[B2GP-PLYP-D3(BJ)//ωB97X-D3(BJ)] gas-phase dissociative ionization e⁻ + Zr(MeCp)2(OMe) → Zr(MeCp)(OMe) + MeCp⁺ + 2 e⁻ (remark: not checked against measurements; a ground state's spin is unsure): 0 K thermochemical threshold energy = 12.47 eV
[ωB97M-V//ωB97X-D3(BJ)] gas-phase dissociative ionization e⁻ + Mo(MeCp)(CO) → Mo(CO)⁺ + MeCp + 2 e⁻ (remark: not checked against measurements; a ground state's spin is unsure): 0 K thermochemical threshold energy = 10.22 eV
[PBE0-D3(BJ)//ωB97X-D3(BJ)] gas-phase dissociative ionization e⁻ + Me-amd → CH3NC(CH3)N⁺ (rearranged) + CH3 + 2 e⁻, parent molecule: the neutral radical of the N,N'-dimethylacetamidinato ligand (remark: not checked against measurements): 0 K thermochemical threshold energy = 9.74 eV
[ωB97M-V//ωB97X-D3(BJ)] gas-phase dissociative attachment (e + Se(SiH₃)Cl → SiH₃ + SeCl⁻) (remark: not checked against measurements): 0 K thermochemical threshold energy = 0.60 eV